At the HSE06 on r2SCAN geometries level, an H atom (neighbours In at 1.79 Å (which has 3 O), Ga at 1.95 Å (4 O); nearest O at 2.27 and 2.58 Å) at an O vacancy with one H 2.9 Å away (charge -1; as H on metal; the missing O was bonded to 3 In; the metals nearest to the vacant site are In at 1.9 Å, In at 1.9 Å, In at 2.0 Å, Zn at 2.9 Å and Ga at 3.5 Å) in amorphous InGaZnO4 quenched at 3 K/ps (remark: such values missed their lab check, which had only other elements; a learned potential made the glass; metals trap two of the electrons, and in HSE06 such forms are almost never as stable as charge +1; includes a lasting rearrangement of the glass) shows a C_Q(²H) of 0.052 MHz and an EFG asymmetry parameter η of 0.36. At the HSE06 on r2SCAN geometries level, an H atom (of a hydroxyl; nearest O at 0.973 and 2.38 Å; its O has Ga at 1.99 Å (which has 5 O), Zn at 2.07 Å (5 O), Zn at 2.16 Å (3 O)) at interstitial H (charge -1; as a hydroxyl; nearest metals Zn at 2.5 Å, Ga at 2.5 Å, Zn at 2.6 Å, Ga at 2.8 Å and Ga at 3.0 Å) in a-Ga-Zn-O (cation ratio Ga:Zn = 5:1) (remark: such values missed their lab check, which had only other elements; a learned potential made the glass; metals trap two of the electrons) shows a C_Q(²H) of 0.276 MHz and an EFG asymmetry parameter η of 0.03.